Computed values

| Formula | Case | Theory | Computed Eg [eV] | lab value |
|---|---|---|---|---|
| ZnO | +1.5% biaxial strain parallel to (11-20) | WC | 0.54 | unstrained ZnO (P63mc): band gap 3.2 eV (bulk) |